Calculations on Zn2PdNi [P4/mmm] with PET-OMat-S (machine-learned potential) yield a lowest zone-center optical phonon frequency (negative if imaginary) of 109.9 cm^-1.

Calculations on SnAuAg₄ [No. 5] with r²SCAN yield a lowest zone-center optical phonon frequency (negative if imaginary) of 53.04 cm^-1.

With GGA-PBEsol, we obtain for NbPt [Pmma] (+3.6% shear strain between [010] and [001]) a lowest zone-center optical phonon frequency (negative if imaginary) of 89.57 cm^-1.

With GGA-PBEsol, we obtain for Li2TlPO4 [I-42m] a lowest zone-center optical phonon frequency (negative if imaginary) of 68.36 cm^-1.